crystal & case & functional & remark & result \\
\hline
an adlayer of CH on Mo(111) & 1.2 nm² cell & rev-vdW-DF2 & - & mean formation energy per adsorbate (0.8 per nm², against CH4(g) and H2(g)) 0.56 eV; mean formation energy per adsorbate (3.3 per nm², against CH4(g) and H2(g)) 0.36 eV; mean formation energy per adsorbate (5.8 per nm², against CH4(g) and H2(g)) 0.35 eV \\
junction of (0001)-oriented hcp rhenium with (110)-oriented bcc molybdenum & from bottom to top, interface supercell of 15:14 surface cells, strain no more than 0.7%, close-packed rows 11° off those of the crystal before & r²SCAN & this method missed its lab check; an idealized interface & work of adhesion (between the lower Re and the upper Mo) 4.84 J/m² \\
gas-phase dissociation IrMe(CO)4⁺ → Ir(CO)4 + CH3⁺ & - & ωB97M-V//ωB97X-D3(BJ) & not checked against measurements & dissociation energy at 0 K 4.28 eV \\
clean (001) surface of monoclinic WO$_{3}$ & ordered monolayer of the sulfonic acid C8H18O3S (R-SO3H → RSO3* + H*, R = octyl, H* on a surface anion), 1.84 molecules/nm², 1 per cell & r²SCAN+rVV10 on rev-vdW-DF2 geometries & not checked against measurements; protons moved, so the layer isn't quite the equation's product & reaction energy per molecule (from the uncoated surface and the gas, negative if favourable) -1.96 eV \\
amorphous InGaZnO4 & O atom (neighbours Ga at 1.92 Å (which has 4 O), Ga at 1.94 Å (4 O), Zn at 1.99 Å (5 O), In at 2.28 Å (6 O); 2.47 Å from the defect) at an O vacancy (charge +2; the missing O was bonded to 2 In and 1 Ga; nearest metals Ga at 2.4 Å, In at 2.5 Å, In at 2.5 Å, Ga at 3.0 Å and Zn at 3.1 Å) & r²SCAN & such values missed their lab check; a learned potential made the glass & quadrupole coupling C_Q of ¹⁷O -2.74 MHz; field-gradient asymmetry η 0.84 \\
CH4 adsorbed on Mo/N-terminated β-Mo2N(001) & - & detailed balance with unit sticking on r²SCAN+rVV10//rev-vdW-DF2 & the same calculation in rev-vdW-DF2 missed its lab check on binding energies & log10 of the desorption rate constant in s⁻¹ (200 °C) 10.6; log10 of the desorption rate constant in s⁻¹ (300 °C) 11.0; log10 of the desorption rate constant in s⁻¹ (400 °C) 11.2 \\
splitting of chemisorbed SiClI into adsorbed SiI and a chlorine adatom on Si-terminated TaSi$_{2}$(10$\bar{1}$2) & - & harmonic transition-state theory on r²SCAN+rVV10//rev-vdW-DF2 & the same calculation in rev-vdW-DF2 missed its lab check on barriers & log10 of the forward rate constant in s⁻¹ (200 °C) 7.9; log10 of the forward rate constant in s⁻¹ (300 °C) 8.7; log10 of the forward rate constant in s⁻¹ (400 °C) 9.2; log10 of the backward rate constant in s⁻¹ (300 °C, per site at unit coverages) 1.8 \\
gaseous Si(OMe)⁻ & triplet, anion of: methoxosilicon & ωB97X-D3(BJ) & - & Si-O distance 1.738 Å \\